Simulation summary

Ca$_{2}$ClN in R-3m / r2SCAN+rVV10 / density: 2.88 g/cm³ / energy above competing phases: -143 meV/atom / cohesive energy: 4.53 eV/atom
Ba$_{2}$CaFO$_{5}$Sb in I4mm / r2SCAN meta-GGA / density: 5.78 g/cm³ / energy above competing phases: 13 meV/atom / cohesive energy: 5.26 eV/atom
Ba$_{2}$O$_{5}$Sc$_{2}$ in Pbam / r2SCAN+rVV10 / net moment: 0.00 μB/atom
Nb3SeS3 in P63/m / r2SCAN meta-GGA / net moment: 0.00 μB/atom
LuNaO$_{6}$Ti$_{2}$ in Pmn2$_{1}$ / r2SCAN meta-GGA / net moment: 0.00 μB/atom
CsPO2F2 in Pnma / HSE06 hybrid DFT / calculated band gap: 7.25 eV
BI$_{3}$ in P6$_{3}$/m / rev-vdW-DF2 / energy of formation: -0.01 eV/atom; vs expt.: formation enthalpy = -11.3 kcal/mol (hydrolysis solution calorimetry)
Ti5Sn in Cmmm, temperature: 300 / Boltzmann equation in PET-OMat, on a structure that the potential relaxed and DFT didn't / mean width of the phonons, as a share of their frequency, at 300 K by the Boltzmann equation in a learned potential: 1.80 % / share of the lattice thermal conductivity that is tunnelling between modes at 300 K by the Boltzmann equation in a learned potential: 5.00 % / share of the heat-carrying phonons' scattering that is by four-phonon collisions at 300 K by the Boltzmann equation in a learned potential: 5.0 % / free path beyond which half of the heat is carried at 300 K by the Boltzmann equation in a learned potential: 9.4 nm
CuSc$_{3}$Si$_{3}$ in C2/m / r2SCAN meta-GGA / net moment: 0.00 μB/atom
rhodonite (MnO$_{3}$Si) in P-1 / r2SCAN+U / density: 3.74 g/cm³ / energy above competing phases: -4 meV/atom; vs expt.: density = 3.71 g/cm³ (rhodonite, 298 K)
aeschynite-type CrO$_{6}$WY / HSE06 hybrid DFT / calculated least direct gap: 3.70 eV
PdAl2 in Fm-3m, type: rutile / MS2 / relative energy of the rutile form: 342 meV per atom